Computed values

## α-cristobalite SiO2(101) with 2.4 OSiMe3 and 2.4 OH per nm², F atom (bonded to Si of the surface) of reacted F2 (split into F (on Si) and CH3F (with CH3 from the slab, with no bond to the surface)), coverage 0.61 per nm²
PBEsol ΔSCF on r²SCAN+rVV10 geometries results
remark: not checked against measurements; one of several forms of this termination; other products may be lower
F 1s core-level shift (CLS) from F bonded to F in the free F2 molecule: -5.65 eV

## amorphous HfO2 surface at a coverage of 6.7 OH per nm², F atom (bonded to Hf of the surface) of reacted XeF2 (split into Xe (with no bond to the surface) and 2 × F (on Hf)), coverage 0.84 per nm²
PBEsol ΔSCF on r²SCAN+rVV10 geometries results
remark: not checked against measurements; one small patch, and a learned potential made the glass; other products may be lower
F 1s core-level shift with respect to Xe-bound F in gaseous XeF2: -3.67 eV